Simulation summary

We ran PBEsol+U on Li2SnMoO6 (space group R-3) (remark: without LO-TO splitting) and found that its top optical phonon is 823 cm-1.
When ScCu2AlO4 (space group P-3m1) is calculated with GGA-PBE (remark: doubtful), the hole mass (harmonic mean over directions) is 1.441 m_e.
We ran GGA-PBEsol on Sr3V2O8 (space group R-3m) (+2.4% uniaxial strain along [0001]) (remark: without LO-TO splitting) and found that its top optical phonon is 869 cm-1.
When Ti3W3C5 (space group Cm) is calculated with r²SCAN, the density of states within about 0.4 eV of the Fermi level is 0.347 states/eV per atom.